Calculated properties

Within r²SCAN-D4//rev-vdW-DF2, solid Al(C3H9As)Cl3 (C3H9As has SMILES C[As](C)C) (molecular crystal, space group P21/m, 2 formula units per primitive cell, hypothetical packing copied from the Ga analogue) (remark: the same calculation in rev-vdW-DF2 missed its lab check on differences between like compounds) is found to have a sublimation energy excluding zero-point and thermal contributions of 98.5 kJ/mol, a molar enthalpy of sublimation at T = 298 K of 93.2 kJ/mol and a dispersion component (D4) of the static energy of sublimation of 44.5 kJ/mol. solid Al(thf)Br3 (molecular crystal, space group P21, an ordered model of a disordered crystal) was studied in PBE0-D4//rev-vdW-DF2 (remark: the same calculation in rev-vdW-DF2 missed its lab check on differences between like compounds), where its sublimation energy excluding zero-point and thermal contributions equals 103.1 kJ/mol, its molar enthalpy of sublimation at T = 298 K equals 99.1 kJ/mol and its dispersion component (D4) of the static energy of sublimation equals 82.0 kJ/mol. Within r²SCAN+rVV10//rev-vdW-DF2, solid Bi(iPr)3 (molecular crystal, space group Pc, 2 formula units per primitive cell) (remark: the same calculation in rev-vdW-DF2 missed its lab check on differences between like compounds) is found to have a sublimation energy excluding zero-point and thermal contributions of 85.5 kJ/mol and a heat of sublimation at 298 K (approximated as static energy − 2RT) of 80.6 kJ/mol. solid Rh(hfac)(C2H4)2 (molecular crystal, SG Pnma, 4 f.u./primitive cell) was studied in PBE0-D4//rev-vdW-DF2 (remark: the same calculation in rev-vdW-DF2 missed its lab check on differences between like compounds), where its sublimation energy excluding zero-point and thermal contributions equals 82.5 kJ/mol, its molar enthalpy of sublimation at T = 298 K equals 77.0 kJ/mol and its dispersion component (D4) of the static energy of sublimation equals 97.4 kJ/mol. the sublimation Ti2(C6H18N4Si)2(NMe2)4(s) → Ti2(C6H18N4Si)2(NMe2)4(g) (C6H18N4Si has SMILES CN(C)[Si]([N-2])(N(C)C)N(C)C) (molecular crystal, sp. gr. P-1, Z(primitive) = 1) was studied in r²SCAN-D4//rev-vdW-DF2 (remark: the same calculation in rev-vdW-DF2 missed its lab check on differences between like compounds), where its sublimation energy excluding zero-point and thermal contributions equals 148.4 kJ/mol, its molar enthalpy of sublimation at T = 298 K equals 145.6 kJ/mol and its dispersion component (D4) of the static energy of sublimation equals 111.4 kJ/mol. the sublimation 1/2 Ga2(OSiMe3)2H4(s) → GaC3H11OSi(g) (molecular crystal, space group C2/c, 2 formula units per primitive cell, hypothetical packing copied from the Al analogue) was studied in r²SCAN+rVV10//rev-vdW-DF2 (remark: the same calculation in rev-vdW-DF2 missed its lab check on differences between like compounds), where its sublimation energy excluding zero-point and thermal contributions equals 147.1 kJ/mol and its heat of sublimation at 298 K (approximated as static energy − 2RT) equals 142.1 kJ/mol. solid Ga(C8H20N3)Cl2 (C8H20N3 has SMILES CN(C)CC[N-]CCN(C)C) (type: molecular crystal, space group: P21/c, Z (primitive): 4, model: ordered (actual crystal disordered)) was studied in PBE0-D4//rev-vdW-DF2 (remark: the same calculation in rev-vdW-DF2 missed its lab check on differences between like compounds), where its sublimation energy excluding zero-point and thermal contributions equals 93.5 kJ/mol, its heat of sublimation at 298 K (approximated as static energy − 2RT) equals 88.6 kJ/mol and its dispersion component (D4) of the static energy of sublimation equals 93.1 kJ/mol. Within r²SCAN-D4//rev-vdW-DF2, solid Zn(tmeda)(C4H7)2 (C4H7 has SMILES [CH-]=C(C)C) (molecular solid, P21/c, 4 f.u. per primitive cell) (remark: the same calculation in rev-vdW-DF2 missed its lab check on differences between like compounds) is found to have a sublimation energy excluding zero-point and thermal contributions of 114.0 kJ/mol, a heat of sublimation at 298 K (approximated as static energy − 2RT) of 109.1 kJ/mol and a dispersion component (D4) of the static energy of sublimation of 68.4 kJ/mol. solid Si6Cl12 (SMILES Cl[Si]1(Cl)[Si](Cl)(Cl)[Si](Cl)(Cl)[Si](Cl)(Cl)[Si](Cl)(Cl)[Si]1(Cl)Cl) (molecular solid, C2/c, 2 f.u. per primitive cell) was studied in rev-vdW-DF2 (remark: this method missed its lab check on differences between like compounds; this functional's sublimation energies depend on the pseudopotentials), where its sublimation energy excluding zero-point and thermal contributions equals 112.4 kJ/mol, its molar enthalpy of sublimation at T = 298 K equals 107.5 kJ/mol, its cohesive energy of the crystal relative to unrelaxed molecules equals 115.5 kJ/mol and its energy of the gas-phase optimised molecule relative to the isolated molecule in its crystal conformation equals -3.1 kJ/mol. Within rev-vdW-DF2, solid Ta(tBu-amd)2(NtBu)Br (molecular crystal, space group P21/c, 4 formula units per primitive cell, an ordered model of a disordered crystal) (remark: this method missed its lab check on differences between like compounds; this functional's sublimation energies depend on the pseudopotentials) is found to have a sublimation energy excluding zero-point and thermal contributions of 149.6 kJ/mol, a heat of sublimation at 298 K (approximated as static energy − 2RT) of 144.6 kJ/mol, a cohesive energy of the crystal relative to unrelaxed molecules of 154.1 kJ/mol and an energy of the gas-phase optimised molecule relative to the isolated molecule in its crystal conformation of -4.6 kJ/mol. the sublimation 1/2 Hf2(hmds)2(NMe2)4Cl2(s) → HfC10ClH30N3Si2(g) (molecular crystal, space group C2/c, 2 formula units per primitive cell) was studied in PBE0-D4//rev-vdW-DF2 (remark: the same calculation in rev-vdW-DF2 missed its lab check on differences between like compounds), where its sublimation energy excluding zero-point and thermal contributions equals 102.4 kJ/mol and its heat of sublimation at 298 K (approximated as static energy − 2RT) equals 97.5 kJ/mol. the sublimation In2(C2H7N2)2(Me)4(s) → In2(C2H7N2)2(Me)4(g) (C2H7N2 has SMILES CN(C)[NH-]) (molecular lattice, sp. gr. P-1, primitive-cell Z = 1, hypothetical packing borrowed from the Ga congener) was studied in r²SCAN+rVV10//rev-vdW-DF2 (remark: the same calculation in rev-vdW-DF2 missed its lab check on differences between like compounds; the real compound may be bridged, and far less volatile), where its sublimation energy excluding zero-point and thermal contributions equals 110.3 kJ/mol and its molar enthalpy of sublimation at T = 298 K equals 104.3 kJ/mol. Within PBE0-D4//rev-vdW-DF2, solid Zr(C8H13O3)4 (C8H13O3 has SMILES CC([O-])=CC(=O)OC(C)(C)C) (molecular crystal, space group I41/a, 2 formula units per primitive cell) (remark: the same calculation in rev-vdW-DF2 missed its lab check on differences between like compounds) is found to have a sublimation energy excluding zero-point and thermal contributions of 166.9 kJ/mol, a molar enthalpy of sublimation at T = 298 K of 162.7 kJ/mol and a dispersion component (D4) of the static energy of sublimation of 184.4 kJ/mol. Within r²SCAN-D4//rev-vdW-DF2, solid Ti(C5H5)(NMe2)2Cl (molecular solid, P21/c, 4 f.u. per primitive cell) (remark: the same calculation in rev-vdW-DF2 missed its lab check on differences between like compounds) is found to have a sublimation energy excluding zero-point and thermal contributions of 88.4 kJ/mol, a molar enthalpy of sublimation at T = 298 K of 83.5 kJ/mol and a dispersion component (D4) of the static energy of sublimation of 50.9 kJ/mol. Within r²SCAN-D4//rev-vdW-DF2, the sublimation 1/2 Ga2(C6H9F3NO)2(Me)4(s) → GaC8F3H15NO(g) (C6H9F3NO has SMILES CC(C)(C)N=C([O-])C(F)(F)F) (molecular lattice, sp. gr. P21/c, primitive-cell Z = 2, hypothetical packing borrowed from the Al congener, ordered version of a disordered structure) (remark: the same calculation in rev-vdW-DF2 missed its lab check on differences between like compounds) is found to have a sublimation energy excluding zero-point and thermal contributions of 82.1 kJ/mol and a heat of sublimation at 298 K (approximated as static energy − 2RT) of 77.2 kJ/mol. solid Ta(C5H10N)5 (C5H10N has SMILES C1CC[N-]CC1) (molecular solid, P21/c, 4 f.u. per primitive cell) was studied in r²SCAN-D4//rev-vdW-DF2 (remark: the same calculation in rev-vdW-DF2 missed its lab check on differences between like compounds), where its sublimation energy excluding zero-point and thermal contributions equals 128.0 kJ/mol, its heat of sublimation at 298 K (approximated as static energy − 2RT) equals 123.0 kJ/mol and its dispersion component (D4) of the static energy of sublimation equals 100.4 kJ/mol. Within r²SCAN+rVV10//rev-vdW-DF2, 1/2 In2I6(s) → InI3(g) (P21/c molecular solid, 2 f.u. in each primitive cell, hypothetical packing borrowed from the analogous gallium compound) (remark: the same calculation in rev-vdW-DF2 missed its lab check on differences between like compounds; the real compound may be bridged, and far less volatile) is found to have a sublimation energy excluding zero-point and thermal contributions of 115.4 kJ/mol and a molar enthalpy of sublimation at T = 298 K of 110.4 kJ/mol. Within r²SCAN+rVV10//rev-vdW-DF2, solid Ta(C5Me5)(CH2tBu)2(NtBu) (CH2tBu has SMILES CC(C)(C)[CH2-]) (molecular solid, P21/c, 4 f.u. per primitive cell) (remark: the same calculation in rev-vdW-DF2 missed its lab check on differences between like compounds) is found to have a sublimation energy excluding zero-point and thermal contributions of 142.7 kJ/mol and a heat of sublimation at 298 K (approximated as static energy − 2RT) of 137.8 kJ/mol. the sublimation Ti2(C6H12O2)2(dmae)4(s) → Ti2(C6H12O2)2(dmae)4(g) (C6H12O2 has SMILES CC(C)([O-])C(C)(C)[O-]) (molecular crystal, sp. gr. P-1, Z(primitive) = 1) was studied in rev-vdW-DF2 (remark: this method missed its lab check on differences between like compounds; this functional's sublimation energies depend on the pseudopotentials), where its sublimation energy excluding zero-point and thermal contributions equals 178.7 kJ/mol, its heat of sublimation at 298 K (approximated as static energy − 2RT) equals 173.7 kJ/mol, its cohesive energy of the crystal relative to unrelaxed molecules equals 182.9 kJ/mol and its energy of the gas-phase optimised molecule relative to the isolated molecule in its crystal conformation equals -4.2 kJ/mol. Within rev-vdW-DF2, solid Zr(C9H13)(C5H5)Cl2 (C9H13 has SMILES CCCCc1ccc[cH-]1) (molecular crystal, space group Pna21, 4 formula units per primitive cell) (remark: this method missed its lab check on differences between like compounds; this functional's sublimation energies depend on the pseudopotentials) is found to have a sublimation energy excluding zero-point and thermal contributions of 129.9 kJ/mol, a heat of sublimation at 298 K (approximated as static energy − 2RT) of 124.9 kJ/mol, a cohesive energy of the crystal relative to unrelaxed molecules of 136.5 kJ/mol and an energy of the gas-phase optimised molecule relative to the isolated molecule in its crystal conformation of -6.6 kJ/mol. solid Nb(C7H7)(C5H4Me) (C7H7 has SMILES C1=CC=C[CH-]C=C1) (molecular crystal, space group P21/c, 4 formula units per primitive cell, hypothetical packing copied from the Ta analogue) was studied in PBE0-D4//rev-vdW-DF2 (remark: the same calculation in rev-vdW-DF2 missed its lab check on differences between like compounds), where its sublimation energy excluding zero-point and thermal contributions equals 89.9 kJ/mol, its heat of sublimation at 298 K (approximated as static energy − 2RT) equals 85.0 kJ/mol and its dispersion component (D4) of the static energy of sublimation equals 92.3 kJ/mol. solid Hf(C5H5)2(CH6B)2 (CH6B has SMILES [BH3-]C) (molecular crystal, space group Pna21, 4 formula units per primitive cell, hypothetical packing copied from the Zr analogue) was studied in PBE0-D4//rev-vdW-DF2 (remark: the same calculation in rev-vdW-DF2 missed its lab check on differences between like compounds), where its sublimation energy excluding zero-point and thermal contributions equals 101.5 kJ/mol, its heat of sublimation at 298 K (approximated as static energy − 2RT) equals 96.6 kJ/mol and its dispersion component (D4) of the static energy of sublimation equals 98.7 kJ/mol. solid Ni(C14H23)2 (C14H23 has SMILES CC(C)c1cc(C(C)C)c(C(C)C)[cH-]1) (molecular crystal, space group P-1, 1 formula unit per primitive cell) was studied in r²SCAN+rVV10//rev-vdW-DF2 (remark: the same calculation in rev-vdW-DF2 missed its lab check on differences between like compounds), where its sublimation energy excluding zero-point and thermal contributions equals 151.9 kJ/mol and its molar enthalpy of sublimation at T = 298 K equals 148.9 kJ/mol. Ga(NH3)Cl3 as a crystalline solid (molecular crystal, space group Pbca, 8 formula units per primitive cell, hypothetical packing copied from the Al analogue) was studied in PBE0-D4//rev-vdW-DF2 (remark: the same calculation in rev-vdW-DF2 missed its lab check on differences between like compounds; a free molecule has an imaginary mode), where its sublimation energy excluding zero-point and thermal contributions equals 118.9 kJ/mol, its molar enthalpy of sublimation at T = 298 K equals 113.9 kJ/mol and its dispersion component (D4) of the static energy of sublimation equals 66.0 kJ/mol. Within r²SCAN-D4//rev-vdW-DF2, solid Ni(C6H14PSe2)2 (C6H14PSe2 has SMILES CC(C)P(=[Se])([Se-])C(C)C) (molecular solid, P21/c, 2 f.u. per primitive cell) (remark: the same calculation in rev-vdW-DF2 missed its lab check on differences between like compounds) is found to have a sublimation energy excluding zero-point and thermal contributions of 154.6 kJ/mol, a molar enthalpy of sublimation at T = 298 K of 151.6 kJ/mol and a dispersion component (D4) of the static energy of sublimation of 94.7 kJ/mol. Within r²SCAN-D4//rev-vdW-DF2, solid Al(NMe3)2Cl2H (molecular crystal, SG Pnma, 4 f.u./primitive cell) (remark: the same calculation in rev-vdW-DF2 missed its lab check on differences between like compounds) is found to have a sublimation energy excluding zero-point and thermal contributions of 88.9 kJ/mol, a heat of sublimation at 298 K (approximated as static energy − 2RT) of 83.9 kJ/mol and a dispersion component (D4) of the static energy of sublimation of 50.5 kJ/mol. solid Ca(diglyme)(C2H12B2N)2 (C2H12B2N has SMILES [BH3-][N+]([BH3-])(C)C) (molecular crystal, SG Pnma, 4 f.u./primitive cell) was studied in PBE0-D4//rev-vdW-DF2 (remark: the same calculation in rev-vdW-DF2 missed its lab check on differences between like compounds), where its sublimation energy excluding zero-point and thermal contributions equals 125.8 kJ/mol, its heat of sublimation at 298 K (approximated as static energy − 2RT) equals 120.8 kJ/mol and its dispersion component (D4) of the static energy of sublimation equals 105.5 kJ/mol. Within r²SCAN-D4//rev-vdW-DF2, the sublimation of solid PbBr2 to gaseous PbBr2 (chain structure, space group Pnma, 4 formula units per primitive cell) (remark: the same calculation in rev-vdW-DF2 missed its lab check on differences between like compounds) is found to have a sublimation energy excluding zero-point and thermal contributions of 175.0 kJ/mol, a molar enthalpy of sublimation at T = 298 K of 170.1 kJ/mol and a dispersion component (D4) of the static energy of sublimation of 30.0 kJ/mol. Within PBE0-D4//rev-vdW-DF2, the sublimation of solid Ga2(NiPr2)2H4 to gaseous Ga2(NiPr2)2H4 (C2/c molecular solid, 2 f.u. in each primitive cell, hypothetical packing borrowed from the analogous aluminum compound) (remark: the same calculation in rev-vdW-DF2 missed its lab check on differences between like compounds) is found to have a sublimation energy excluding zero-point and thermal contributions of 106.7 kJ/mol, a molar enthalpy of sublimation at T = 298 K of 103.5 kJ/mol and a dispersion component (D4) of the static energy of sublimation of 113.7 kJ/mol. the sublimation 1/2 Zn2(S2CNEt2)4(s) → ZnC10H20N2S4(g) (molecular solid, P21/c, 2 f.u. per primitive cell) was studied in rev-vdW-DF2 (remark: this method missed its lab check on differences between like compounds; this functional's sublimation energies depend on the pseudopotentials), where its sublimation energy excluding zero-point and thermal contributions equals 159.6 kJ/mol and its molar enthalpy of sublimation at T = 298 K equals 155.9 kJ/mol. Within PBE0-D4//rev-vdW-DF2, solid Os(acac)3 (molecular crystal, space group P21/c, 4 formula units per primitive cell, hypothetical packing copied from the Ru analogue, an ordered model of a disordered crystal) (remark: the same calculation in rev-vdW-DF2 missed its lab check on differences between like compounds) is found to have a sublimation energy excluding zero-point and thermal contributions of 134.6 kJ/mol, a heat of sublimation at 298 K (approximated as static energy − 2RT) of 129.7 kJ/mol and a dispersion component (D4) of the static energy of sublimation of 141.9 kJ/mol. solid B3N3H12 (SMILES [BH2-]1[NH2+][BH2-][NH2+][BH2-][NH2+]1) (molecular crystal, space group Pbcm, 4 formula units per primitive cell) was studied in PBE0-D4//rev-vdW-DF2 (remark: the same calculation in rev-vdW-DF2 missed its lab check on differences between like compounds), where its sublimation energy excluding zero-point and thermal contributions equals 116.0 kJ/mol, its molar enthalpy of sublimation at T = 298 K equals 111.3 kJ/mol and its dispersion component (D4) of the static energy of sublimation equals 52.4 kJ/mol.